Computed values

When TiSiC2 (R3m) (+2% biaxial strain in the (0001) plane) is calculated with HISS, the calculated band gap is 2.2 eV.
When V2Co3 (Immm) (at 12 GPa) is calculated with PBEsol, the density of states within about 0.2 eV of the Fermi level is 1.217 states/eV per atom.
When Pt3TeO2Se3 (Cm) is calculated with rVV10, the formation energy is -0.4 eV per atom.
When ordered Al0.25Ga0.75OF (P3m1) is calculated with rVV10, the formation energy is -2.5 eV per atom.
We ran LDA on Ge4S7O (P1) and found that its electron effective mass is 0.76 electron masses.
We ran r2SCAN on PbFI (P4/nmm) and found that its formation energy is -1.8 eV per atom.
When Cu3AsS4 (I-42m) is calculated with LDA, the density of states within about 0.2 eV of the Fermi level is 0.125 states/eV per atom.
When NbRuSi2 (P4/nmm) is calculated with HSE06, the calculated band gap is 0.0 eV.
We ran rSCAN on chalcopyrite CuGaS2 and found that its calculated smallest direct gap is 1.182 eV. In the lab, it shows a band gap of 2.33 eV.
We ran HSE06 on Fe3Ni (P63/mmc) (remark: not the ground state) and found that its magnetic moment is 2.5 μB per atom.
When CsCd2 (Imma) is calculated with PBEsol (remark: doubtful: two programs disagree under PBEsol), the volume is 35 Å³ per atom.
We ran r2SCAN+rVV10 on Ca3SiS (Imma) and found that its calculated band gap is 0.9 eV.
When Co3Ga2Ge (Cmmm) is calculated with HSE06, the lowest optical phonon at the zone centre (negative if imaginary) is 122.4 cm⁻¹.
We ran TM on ordered In0.25Al0.75P (Pmm2) and found that its volume is 21 Å³ per atom.
When PbZnTe2 (P-4m2) is calculated with PBEsol (remark: without LO-TO splitting), the highest zone-center phonon is 174 cm⁻¹.
When PbYAgS2Se (Cmcm) is calculated with HSE06, the lowest optical phonon at the zone centre (negative if imaginary) is -39.82 cm⁻¹.
When Ag5Zn (Pmmm) is calculated with PBEsol, the formation energy is 0.0 eV per atom.
When Sc2SSe2 (Immm) is calculated with MS0, the formation energy is -1.9 eV per atom.
We ran PBEsol on SiW (P4/nmm) and found that its lowest optical phonon at the zone centre (negative if imaginary) is 171.5 cm⁻¹, its resistivity from phonons at 300 K (in the basal plane) is 15.20 μΩ cm, its resistivity from phonons at 300 K (along c) is 15.15 μΩ cm, its electron-phonon coupling constant λ is 0.161 and its electrons' mean free path at 300 K is 17.22 nm.
When CrNiO3 (R-3) is calculated with HSE06, the formation energy is -1.7 eV per atom.
We ran PBEsol on Rb2AuH5 (I4mm) (+1.2% biaxial strain in the (001) plane) (remark: without LO-TO splitting) and found that its highest zone-center phonon is 2032 cm⁻¹.
When MoP (P-6m2) (+1.2% shear strain between [11-20] and [0001]) is calculated with WC, the density of states within about 0.2 eV of the Fermi level is 0.407 states/eV per atom and the mean Fermi velocity is 6.020 10⁵ m/s.
We ran HSE06 on Hf2Pd (I4/mmm) (remark: without LO-TO splitting) and found that its highest zone-center phonon is 173 cm⁻¹.
We ran PBEsol on AgCr4NiTe8 (F-43m) and found that its elastic constant C44 is 18.26 GPa, its largest spin moment on one atom is 2.893 μB, its Poisson's ratio (Hill average) is 0.367, its longitudinal speed of sound in a polycrystal is 3.691 km/s, its transverse speed of sound in a polycrystal is 1.689 km/s and its elastic Debye temperature is 196.0 K.